Simulation summary

With r2SCAN on r2SCAN+rVV10 geometries, we obtain for a C atom (in C5H15N2Si; bonded to 3 H and N; one of 4 alike) of the adsorbed product of the step O-H* + SiMe2(NMe2)2 → O-SiMe(NMe2)2* + CH4 on (101) surface of α-cristobalite SiO2 with a single-silanol density of 4.9 nm⁻² (surface concentration Γ = 0.61 nm⁻²) (remark: the product may have lower forms) a Bader charge of C (ground state) of 0.30 e, a Bader charge of C (with the core hole, counting its charge) of -0.77 e, an adsorbate's gain of Bader electrons with the core hole (which overstates the charge transfer) of 0.07 and a range of the initial-state C 1s shifts over the like atoms (highest less lowest) of 0.48 eV.